Calculated properties

formula  system  method  remark  log10 of the reaction probability per collision from the gas (300 °C, if the layer doesn't block it)
reaction Rh(EtCp)(cod)* → Rh(cod)* + (EtCp)* on Rh(211) precovered with 11.2 H per nm²  1.78 nm² cell, cod: 1,5-cyclooctadiene  harmonic transition-state theory on RPBE//rev-vdW-DF2  may be too fast, as any rise to the separated fragments isn't counted  -16.3